Calculated properties

Hf2Se6Zr (P-31m); DFT-LDA; lowest Γ-point phonon frequency excluding acoustic modes (imaginary reported as negative) 60.04 cm-1
ordered HgS0.5Se0.5 (P3m1); PET-OMat-S (machine-learned potential) (remark: without LO-TO splitting); maximum zone-center phonon frequency (no LO-TO splitting) 223 cm-1
GaTe4V (P2/m); MACE-MPA-0 (machine-learned potential) (remark: doubtful: it includes the strain energy of another functional's geometry); E_form -0.19 eV atom⁻¹
Ba2O6RuTa (P4/mmm); HSEsol; calculated VBM–CBM gap 0.00 eV
AlBiZn6 (R-3m); DFT (PBE); V/N 18.6 Å³/atom
GaO4ScZn (R3m); PET-MAD-S 1.6+D3(BJ) (machine-learned potential) (remark: without LO-TO splitting); maximum zone-center phonon frequency (no LO-TO splitting) 674 cm-1
Co11Mo2NiTa2 (Amm2), under biaxial strain of -2.25% in the (001) plane; DFT (PBEsol); net magnetization 0.11 μ_B/atom
γ-InSe (R3m), +1.6% uniaxial strain along [11-20], other dimensions held; PET-OMat-S+D3(BJ) (machine-learned potential); energy difference ΔE with respect to the unstrained lattice 1.485 meV/atom; applied uniaxial stress (σ > 0 for tension) 0.993 GPa